Computed values

Formula	Symmetry	Case	Functional	Refractive index at 589 nm, if that lies below the direct gap	Birefringence at 589 nm, if that lies below the direct gap
CsKIn2F6	Pc	gap: HSE06, wavelength: 589, thickness: 500	r2SCAN+rVV10 with independent particles and HSE06's gap, at 589 nm	1.66	0.016